β-Si3N4 (P63/m), B on Si's site next to a vacancy of N, charge +1, spin 1/2, on the N site with 3 Si at a mean 1.73 Å, about Cs symmetry, nucleus: N with 3 Si at 1.70 to 1.75 Å, 1.7 Å from the atom with the most spin, mean of 2 alike by DD-PBE0 on HSE06 geometries (remark: this charge is never the stable one) -> isotropic ¹⁴N hyperfine coupling a 7.40 MHz, axial ¹⁴N hyperfine coupling b (A∥ = a + 2b) 2.00 MHz, quadrupole coupling eQVzz/h of ¹⁴N -2.29 MHz, net spin on the atom (in its Voronoi cell) 0.037 electrons
wurtzite GaN, vacant Ga site next to Sn on the Ga site, charge -1, spin 1/2, about C1 symmetry, nucleus: N with 4 Ga at 1.94 to 1.96 Å, 2.97 Å from the atom with the most spin, the lower in isotropic coupling's size of 2 such by HSE06 -> isotropic ¹⁴N hyperfine coupling a 5.09 MHz, axial ¹⁴N hyperfine coupling b (A∥ = a + 2b) 1.95 MHz, quadrupole coupling eQVzz/h of ¹⁴N 0.06 MHz, net spin on the atom (in its Voronoi cell) 0.034 electrons, net s spin on the atom (in its PAW sphere) 0.002 electrons, net p spin on the atom (in its PAW sphere) 0.025 electrons